Simulation summary

Formula & Space group & Case & Method & Remark & Result & experimental value \\
\hline
In$_2$GaPAs$_2$ & Cm & (001) biaxial strain, ε = +2% & LDA & - & V/N 25.4 Å³/atom & - \\
Y$_2$ScInN$_4$ & C2/m & - & LDA & - & V/N 12.8 Å³/atom & - \\
GeSi$_2$N$_4$ & Pm & +2% [010] uniaxial strain & LDA & - & V/N 11.1 Å³/atom & - \\
ZnHgTe2 & P-4m2 & - & Stillinger-Weber (force field) & - & V/N 30.9 Å³/atom & - \\
monoclinic copper germanium sulphide & - & (001) biaxial strain, ε = -1% & PBEsol & - & strain energy per atom 2.097 meV/atom; average in-plane normal stress (+ tensile, − compressive) -1.733 GPa & - \\
CoWP & Pnma & (001) biaxial strain, ε = +0.5% & PBE & - & calculated band gap E$_g$ 0.00 eV & - \\
CaGa$_2$P$_2$ & P6$_3$/mmc & P = 3 GPa & PBE & - & a 3.817 angstrom; lattice constant c 16.27 angstrom; theoretical density 3.906 g/cc; average nearest-neighbor distance ⟨d$_{NN}$⟩ 2.510 angstrom; shortest P–X distance (X in the first shell) 2.417 angstrom; longest P–X distance (X = first-shell neighbor) 2.417 angstrom & CaGa2P2 (hexagonal, P63/mmc) at ambient pressure: a = 3.824, c = 16.393 Å (single crystal, 200 K), density = 3.853 g/cm³ (single crystal, 200 K, X-ray density) \\
InGaSeTe & Fmmm & +3.6% [100] uniaxial strain & SevenNet-0 (machine-learned potential) & - & V/N 29.9 Å³/atom & - \\
WCrS2Se2 & P3m1 & -3% biaxial strain in the (0001) plane, other dimensions held & PET-MAD-S 1.6+D3(BJ) (machine-learned potential) & without LO-TO splitting & top zone-centre optical mode 469 1/cm & - \\
SnSSe & - & ultrathin sheet, +2.25% in-plane uniaxial strain perpendicular to the shortest lattice vector, other dimensions fixed & HSE06@PBE & - & CBM depth below vacuum 5.24 eV & - \\
B$_6$N$_5$Sb & Amm2 & - & revPBE+D3(BJ) & - & density of states within about 0.4 eV of the Fermi energy 0.127 states/eV per atom & - \\
YSb & F-43m & - & LAK & - & calculated minimum direct energy gap 1.856 eV & - \\
fluorite magnesium difluoride & Fm-3m & - & PBE & - & electron band mass 0.49 m_0 & - \\
PdNi$_9$Al$_2$ & P4/mmm & (001) biaxial strain, ε = -3% & PBE & - & V/N 11.3 Å³/atom & - \\
Ti$_2$PtS$_2$Se$_4$ & P3m1 & - & rev-vdW-DF2 & - & theoretical density 6.002 g/cc; average nearest-neighbor distance ⟨d$_{NN}$⟩ 2.494 angstrom; a 3.555 angstrom; lattice constant c 16.96 angstrom; average nearest-neighbor distance at the 6-coordinate Ti site 2.537 angstrom & - \\
W3MoO8 & P-6m2 & - & PBEsol & - & m$_h$* (harmonic average over directions) 0.473 m_0 & - \\